Formula  Case  Theory  Remark  Binding energy (positive if bound) relative to 2 separate atoms of interstitial F 4.5 Å into the Al0.25Ga0.75N (Fermi level at the VBM of GaN) [eV]  Binding energy (positive if bound) relative to 2 separate atoms of interstitial F 4.5 Å into the Al0.25Ga0.75N (Fermi level at mid-gap of GaN) [eV]  Binding energy (positive if bound) relative to 2 separate atoms of interstitial F 4.5 Å into the Al0.25Ga0.75N (Fermi level at the CBM of GaN) [eV]
N vacancy with added 2 F near the interface of pseudomorphic Al0.25Ga0.75N on GaN(0001)  1.0 Å into the Al0.25Ga0.75N from interface 1, the Ga face, (0001), of GaN against Al0.25Ga0.75N  hybrid DFT (HSE06)  one site in one model; not checked against measurements  9.27  7.00  3.70